According to hybrid DFT (HSE06), monoclinic Mn15CrO32 (C2/m) has a calculated band gap of 2.36 eV.

At the DFT (r2SCAN) level, MoMn3N (Pm-3m) shows an interband imaginary permittivity ε″ at 3 eV of 17 and an interband imaginary permittivity ε″ at 5 eV of 8.4.

At the DFT (r2SCAN) level, BiVO4 (Pbcn) shows a Bader volume averaged over Bi sites of 16.9 Å³, a Bader volume averaged over V sites of 7.0 Å³ and a Bader volume averaged over O sites of 14.0 Å³.

At the DFT (r2SCAN) level, rhombohedral Ba3Tc2O9 (R-3m) shows an atomic volume of 13.9 Å³/atom.